DFT results

Crystal  Space group  Case  Method  Remark  Result
the gas-phase dissociation As(SiH3)2⁻ → As(SiH3) + SiH3⁻  -  -  ωB97M-V//ωB97X-D3(BJ)  not checked against measurements  dissociation energy at 0 K 3.40 eV
hexagonal La2O3  P-3m1, No. 164  Mg interstitial (Mg_i), Δμ_i = 0 for all elements, relative to the elemental phases  rev-vdW-DF2 with HSE06 band edges  a lower state may be missing; not checked against measurements  formation energy with Fermi level in mid gap 0.56 eV; most stable charge with Fermi level in mid gap 2 e
θ-CuAl2  I4/mcm  Sc on Cu's site  PBEsol  not checked against measurements  relaxation volume 17.1 Å³; slope of the formation energy with tensile biaxial strain in the (001) plane -29 meV/%; slope of the formation energy with tensile strain under uniaxial stress along [100] -10 meV/%
clean Si(100) (p(2×2), buckled dimers)  -  one impact of a neutral 35 eV Ar atom, normal incidence, impact parameters 1.79 Å to top-layer Si and 0.84 Å to Si at depth 1.4 Å, slab at 0 K, depth measured from the topmost host atom, positive inward  r2SCAN molecular dynamics  one trajectory, not a mean  kinetic energy of the projectile (at 1 fs) 34.99 eV; kinetic energy of the projectile (at 6 fs) 34.89 eV; kinetic energy of the projectile (at 11 fs) 34.43 eV; kinetic energy of the projectile (at 16.1 fs) 33.04 eV; kinetic energy of the projectile (at 21.3 fs) 29.99 eV; kinetic energy of the projectile (at 26.9 fs) 25.05 eV
a-In–Ga–Zn–O with cation ratio In:Ga:Zn = 1:3:2  -  Ga atom (bonded to 5 O at 1.87 to 2.03 Å), pristine, quenched model 1  HSE06 on r2SCAN geometries  such values missed their lab check; a learned potential made the glass  quadrupole coupling C_Q of ⁷¹Ga -11.1 MHz
m-ZrO2  -  vacancy–vacancy complex (V_O–V_O), charge +1, spin 1/2, on the O site with 4 Zr at a mean 2.21 Å and the O site with 3 Zr at a mean 2.09 Å, about C1 symmetry, nucleus: Zr with 7 O at 2.06 to 2.27 Å, 3.41 Å from the atom with the most spin  PBEsol on HSE06 geometries  hardly checked against measurements for such a metal; much of the isotropic part may be the PAW potential's error; the isotropic part is numerically unsure by about 3 MHz; the orbital term is left out, and may be large; the isotropic part lacks core polarization  isotropic ⁹¹Zr hyperfine coupling a -6.74 MHz
bare Mo(110)  -  reaction [CH3S]* + MoCl5 → Cl* + [CH3S]MoCl4 at a full inhibitor layer of methanethiol (bound by MeSH → CH3S* + ½ H2; 7.8 per nm²), 1.54 nm² cell, gas at 10 Pa  transition-state theory on rev-vdW-DF2//r2SCAN+rVV10  not checked against measurements; each molecule is taken to wait as the bound ion; from a constrained structure, not a true saddle; the adsorbed precursor is ionized, so this holds only at about one per cell; the separated products may be too high; with estimated vibrations  log10 of the net rate per site in s⁻¹, ignoring competing reactions (250 °C) -7.0; log10 of the net rate per site in s⁻¹, ignoring competing reactions (400 °C) -2.8; log10 of the net rate per site in s⁻¹, ignoring competing reactions (550 °C) -1.2
fifth transition state in the aqueous cleavage of the Si-N bond of Si(NH2)2F-NHSiH3 (a cluster model of silicon nitride) by water (helped by NH4⁺)  -  3 further explicit waters, etchant at 1 mol/L, associative path; at this point: Si-O forms and H transfer  B3LYP-D4/C-PCM  -  Si-N distance (bond to the leaving group) 1.730 Å; magnitude of the imaginary frequency 62 cm-1; Si-O distance (forming bond) 2.551 Å; angle between the forming bond and the bond to the leaving group 177 degrees
Ta(NMe2)5 adsorbed on bare α-quartz SiO2(0001), closed by siloxane bridges  -  molecular adsorption, coverage 0.70 nm⁻²  RPBE-D3//r2SCAN+rVV10  not checked against measurements  adsorption energy (negative if bound) -0.70 eV
gaseous Al(OEt)3⁻  -  doublet, anion of: triethoxoaluminium  ωB97X-D3(BJ)  -  zero-point energy 5.737 eV
4H-SiC(11-20)/SiO2 interface structure  -  C atom (bonded to 3 Si at 1.79 to 1.81 Å; 0.0 Å from the defect's centre; 0.8 Å into the 4H-SiC from the interface) at a C dangling bond (backed by three Si) (charge -1; 0.8 Å into the 4H-SiC from the interface) in a stack  PBEsol ΔSCF on HSE06 geometries  atoms' shifts narrowly missed their lab check; one small model of the interface  core-level C 1s binding-energy shift (relative to the mean line inside the 4H-SiC without the defect) -1.86 eV; initial-state part of the C 1s shift (relative to the mean line inside the 4H-SiC without the defect) -1.85 eV; final-state (screening) part of the C 1s shift (relative to the mean line inside the 4H-SiC without the defect) -0.01 eV
amorphous In-Ga-Zn oxide (In:Ga:Zn = 1:3:6)  -  Ga atom (bonded to 4 O at 1.79 to 1.93 Å), defect-free, quenched sample 1  r2SCAN with semicore states  such values missed their lab check; a learned potential made the glass  quadrupole coupling C_Q of ⁷¹Ga 23.5 MHz